Simulation summary

α-cristobalite SiO<sub>2</sub>(101) with single silanols (one OH per surface Si) at 4.9 per nm², reaction O-Hf(NEt2)3* + H → O-Hf(NEt2)2* + HNEt2 (ligand's removal by a hydrogen atom; following O-H* + Hf(NEt2)4 → O-Hf(NEt2)3* + HNEt2; the grafted Hf is bonded to one O and one OH of the surface), A = 1.63 nm² per surface cell by r²SCAN+rVV10 (remark: not checked against measurements; the surface has already gained unpaired spins) => precursor-state adsorption energy before reaction (negative = bound) -0.56 eV